According to B3LYP-D3(BJ) energies with OrbMol vibrations in transition-state theory, B(iPr)(SMe)2, 250 °C has a log10 of the selectivity toward oxide of 0.04.
According to B3LYP-D3(BJ) saddle energies with OrbMol vibrations in transition-state theory, dimethylchloroborane at a temperature of 100 °C has a log10 of the selectivity toward oxide of -5.09.
According to B3LYP-D3(BJ) energies with OrbMol vibrations in transition-state theory, (dimethylamino)trimethylgermane at 130 °C has a log10 of the selectivity toward oxide of 11.2.
According to B3LYP-D3(BJ) saddle energies with OrbMol vibrations in transition-state theory, SiHCl3 (T = 300 °C) has a log10 of the selectivity toward oxide of -4.30.
According to B3LYP-D3(BJ) saddle energies with OrbMol vibrations in transition-state theory, GeHMe2(N1CCC1), 110 °C has a log10 of the selectivity toward oxide of 11.6.
At the B3LYP-D3(BJ) energies with OrbMol vibrations in transition-state theory level, SiHMeCl(NHMe), 150 °C shows a log10 of the selectivity toward oxide of -0.38.
At the B3LYP-D3(BJ) saddle energies with OrbMol vibrations in transition-state theory level, SiHMe(N1CCC1)2, 150 °C shows a log10 of the selectivity toward oxide of 9.83.
According to B3LYP-D3(BJ) saddle energies with OrbMol vibrations in transition-state theory, B(tBu)(SMe)2, 280 °C has a log10 of the selectivity toward oxide of 0.67.
According to B3LYP-D3(BJ) saddle energies with OrbMol vibrations in transition-state theory, (dimethylamino)triethyltin at 120 °C has a log10 of the selectivity toward oxide of 8.53.
At the B3LYP-D3(BJ) saddle energies with OrbMol vibrations in transition-state theory level, GeMe3(NMe2), 330 °C shows a log10 of the selectivity toward oxide of 7.47.
According to B3LYP-D3(BJ) energies with OrbMol vibrations in transition-state theory, iPrBCl2 at 100 °C has a log10 of the selectivity toward oxide of -5.30.
At the B3LYP-D3(BJ) energies with OrbMol vibrations in transition-state theory level, B(CF3)Cl2 (T = 200 °C) shows a log10 of the selectivity toward oxide of -3.31.
At the B3LYP-D3(BJ) energies with OrbMol vibrations in transition-state theory level, tris(methylthio)borane at 100 °C shows a log10 of the selectivity toward oxide of -0.43.
At the B3LYP-D3(BJ) energies with OrbMol vibrations in transition-state theory level, DMAS (dimethylaminosilane) at 120 °C shows a log10 of the selectivity toward oxide of 8.58.